Simulation summary

Calculations on a 2D sheet of monoclinic Co2TeO3Cl2 in P21/m (2 layers) with N12 yield a magnetization M of 0.75 μ_B/atom.
Calculations on the orthorhombic RbAgO2 (100) surface in Cmcm (9.3 Å film) with r²SCAN yield an E_vac − E_CBM of 2.91 eV.
Calculations on the D022 niobium trialuminide (100) surface (5.7 Å film) with PBEsol yield a specific surface energy of 2.20 J m-2.
With r²SCAN, we obtain for trigonal UBi2O6 in P-3m1 a volume per atom of 13.9 Å^3/atom.